| formula | case | theory | remark | Bader charge of C (ground state) [e] | Bader charge of C (with the core hole, counting its charge) [e] | adsorbate's gain of Bader electrons with the core hole (which overstates the charge transfer) |
|---|---|---|---|---|---|---|
| amorphous SiO2 with 4.1 Si-CH3 per nm² | C atom (bonded to 3 H and C; C-C 1.50 Å) of intact adsorbed AlMe2(OiPr), coverage 0.69 per nm² | r2SCAN on r2SCAN+rVV10 geometries | one small patch, and a learned potential made the glass | -0.01 | -1.15 | 0.09 |